Calculated properties

one-shot HSE06 on r2SCAN+rVV10 orbitals and geometries gives a freestanding (101)-oriented tetragonal ZrO₂ (P42/nmc) thin film with a thickness of 5 cation layers (indexing cell 3.6 Å × 3.6 Å × 5.2 Å, O-to-NH substitution density of 4 per 45 Å² per side) (remark: not checked against measurements; sensitive to the arrangement of H; the k-mesh can miss a band edge) a higher of the two faces' vacuum levels minus the valence band edge energy of 6.04 eV, an ionisation energy on the lower-vacuum-level side of 5.98 eV, an electron affinity χ on the side with the higher vacuum level of 1.03 eV and an electron affinity of the surface with the lower vacuum level of 0.97 eV.
one-shot HSE06 on r2SCAN+rVV10 orbitals and geometries predicts that a free-standing (110) film of 8 cation layers cut from monoclinic (P21/c) HfO2 (with 3 HCl taken up on each face per 38 Å² cell) (remark: not checked against measurements; sensitive to the arrangement of H; the k-mesh can miss a band edge) has an ionisation energy (mean of both faces) of 8.80 eV and an electron affinity averaged over both surfaces of 3.59 eV.